C26H10N4S4 (P-1) by rVV10 → ΔHf 0.08 eV per atom
ScAu4As2 (P4_2/mnm) by LAK (remark: doubtful: it includes the strain energy of another functional's geometry) → ΔHf -0.03 eV per atom
Pd5Ag2Sb (I4/mmm) by HSE06 (remark: doubtful: it includes the strain energy of another functional's geometry) → ΔHf -0.37 eV per atom
ScBi3Sb2Te9 (P3m1) by r²SCAN+D3(BJ) → ΔHf -0.41 eV per atom
Zn2Pb5S5Se2 (Cm) by SevenNet-l3i5 (machine-learned potential) → ΔHf -0.55 eV per atom
HfVSi (P4/nmm) by LDA (remark: doubtful: it includes the strain energy of another functional's geometry) → ΔHf -0.76 eV per atom
HfWSiGe (P2_1/m) by optB88-vdW → ΔHf -0.13 eV per atom
YTiGe (P4/nmm) by HSE06 → ΔHf -0.79 eV per atom
In3AuSb4 (P4/mmm) by PET-MAD-S 1.6 (machine-learned potential) → ΔHf -0.01 eV per atom
InGaAlSb3 (Cm) by r²SCAN+D3(BJ)-ATM (remark: doubtful: it includes the strain energy of another functional's geometry) → ΔHf -0.21 eV per atom
WRu2Pt (Amm2) by PET-MAD-S 1.6 (machine-learned potential) → ΔHf -0.10 eV per atom
C22Br14 (C2/m) by SCAN+rVV10 (remark: doubtful: it includes the strain energy of another functional's geometry) → ΔHf 0.20 eV per atom
In5Ga2As7 (R3m) by AM05 (remark: doubtful: it includes the strain energy of another functional's geometry) → ΔHf -0.22 eV per atom
Ni2HfGe2 (I4/mmm) by RPA@r²SCAN → ΔHf -0.44 eV per atom
RhPt6Ag3 (P3m1) by AM05 (remark: doubtful: it includes the strain energy of another functional's geometry) → ΔHf 0.05 eV per atom
HfGe (P63/mmc) by MACE-MPA-0 (machine-learned potential) (remark: doubtful: it relaxed to a cell whose proportions differ from the given one's by over 8%) → ΔHf -0.50 eV per atom
Rh21PdPt2 (Immm) by SevenNet-l3i5 (machine-learned potential) → ΔHf 0.00 eV per atom
RuNiPtIn (F-43m) by HSE06 (remark: doubtful: it includes the strain energy of another functional's geometry) → ΔHf -0.05 eV per atom
AgIn6Sn (P4/mmm) by PBEsol → ΔHf 0.03 eV per atom
Cs2VI5Br (I4mm) by HSE06 → ΔHf -1.24 eV per atom
Sn2Pb5Si (Pmm2) by PBEsol → ΔHf 0.30 eV per atom
K2CdGeSe4 (I-4) by MS-B86bl (remark: doubtful: it includes the strain energy of another functional's geometry) → ΔHf -0.79 eV per atom
RbCl3 (R-3m) by PBEsol → ΔHf -1.07 eV per atom
TiZr2S5Se (Cm) by TM (remark: doubtful: it includes the strain energy of another functional's geometry) → ΔHf -1.52 eV per atom
PbNb2S6 (P-31m) by r²SCAN → ΔHf -0.92 eV per atom
HfAl3C3Si (R3m) by PBEsol → ΔHf -0.06 eV per atom
Ni3P2 (P-4m2) by MS0 (remark: doubtful: it includes the strain energy of another functional's geometry) → ΔHf -0.27 eV per atom
SnMoSe4 (C2/m) by LDA → ΔHf -0.32 eV per atom
Mg3HgZn2S6 (P1), P1 configuration, 50% heteroatomic pairs by PBEsol → ΔHf -1.00 eV per atom
NiCN2 (nickel cyanamide) (P6_3/mmc) by SevenNet-l3i5 (machine-learned potential) → ΔHf 0.25 eV per atom
LiZn2GaS4 (I-42m) by WC (remark: doubtful: it includes the strain energy of another functional's geometry) → ΔHf -0.91 eV per atom
Cs5AuCl4 (C2/m) by r²SCAN → ΔHf -1.85 eV per atom